| compound | space group | case | theory | remark | result | measured |
|---|---|---|---|---|---|---|
| rubidium calcium magnesium fluoride Rb2CaMgF6 | Fm-3m | 3 GPa | HSE06+BSE | - | binding energy Eb of the lowest-energy direct exciton 1.391 eV; refractive index at λ = 589 nm from the Bethe–Salpeter equation 1.524 | - |
| Cl6 Ge1 Na2 Sn1 | R3 | ε_[1-100] = -1.5%, uniaxial | HSE06+BSE | - | binding energy Eb of the lowest-energy direct exciton 1.076 eV; EX (lowest bright state) 3.616 eV; refractive index at λ = 589 nm from the Bethe–Salpeter equation 2.021 | - |
| Cd1 O6 Te1 Ti1 | P312 | - | G0W0+BSE | - | binding energy Eb of the lowest-energy direct exciton 0.835 eV; EX (lowest bright state) 3.849 eV; refractive index at λ = 589 nm from the Bethe–Salpeter equation 2.123 | - |
| Cs1 F8 P2 Rb1 | C2 | keeping the CsRbAs2F8 lattice | HSE06+BSE | - | binding energy Eb of the lowest-energy direct exciton 2.175 eV; EX (lowest bright state) 4.067 eV; refractive index at λ = 589 nm from the Bethe–Salpeter equation 1.568 | - |
| rutile-type ZrO2 | - | 4 GPa | HSE06+BSE | - | binding energy Eb of the lowest-energy direct exciton 0.391 eV; refractive index at λ = 589 nm from the Bethe–Salpeter equation 2.269 | ZrO2 (phase not stated) at ambient pressure: refractive index = 2.2 (mean index) |
| A-La2O3 | - | - | G0W0+BSE | doubtful | binding energy Eb of the lowest-energy direct exciton 0.530 eV; refractive index at λ = 589 nm from the Bethe–Salpeter equation 2.173 | refractive index = 1.89 (at 2000 nm) |
| pyrochlore Sc2Si2O7 | Fd-3m | - | HSE06+BSE | - | binding energy Eb of the lowest-energy direct exciton 0.796 eV; EX (lowest bright state) 5.104 eV; refractive index at λ = 589 nm from the Bethe–Salpeter equation 2.066 | Sc2Si2O7 (thortveitite, C2/m): refractive index = 1.756 (single crystal, at 589 nm, least principal value) |
| SrSnV2O8 | P-3m1 | - | HSE06+BSE | - | binding energy Eb of the lowest-energy direct exciton 1.768 eV; EX (lowest bright state) 3.312 eV; refractive index at λ = 589 nm from the Bethe–Salpeter equation 1.958 | - |
| calcium mercury bromide CaHgBr2 | R-3m | - | HSE06+BSE | - | binding energy Eb of the lowest-energy direct exciton 0.807 eV; EX (lowest bright state) 3.314 eV; refractive index at λ = 589 nm from the Bethe–Salpeter equation 2.268 | - |
| Sr2TeBr2 | R-3m | +0.75% uniaxial strain along [0001] | HSE06+BSE | - | binding energy Eb of the lowest-energy direct exciton 0.449 eV; EX (lowest bright state) 3.488 eV; refractive index at λ = 589 nm from the Bethe–Salpeter equation 2.207 | - |
| Cs1 Li1 O4 S1 | F-43m | keeping the CsLiSeO4 lattice | HSE06+BSE | - | binding energy Eb of the lowest-energy direct exciton 1.456 eV; refractive index at λ = 589 nm from the Bethe–Salpeter equation 1.583 | - |
| scandium aluminum nitride ScAl3N4 | Pm | - | HSE06+BSE | - | binding energy Eb of the lowest-energy direct exciton 0.654 eV; EX (lowest bright state) 4.662 eV; refractive index at λ = 589 nm from the Bethe–Salpeter equation 2.390 | - |